crystal  symmetry  case  functional  result
Nb₃B₂C₂  R3̄m  spin-orbit: if heavy  r2SCAN with the coupling to phonons  r2SCAN electronic specific heat coefficient γ, including any spin-orbit correction 7.39 mJ/(mol K²)
Nb₆SnBi  Pm3̄  -  r2SCAN  ρ_calc 9.70 g/cc; formation energy with respect to competing phases -2 meV per atom; atomisation energy per atom 5.66 eV atom⁻¹; total DOS at the Fermi energy 1.15 per eV per atom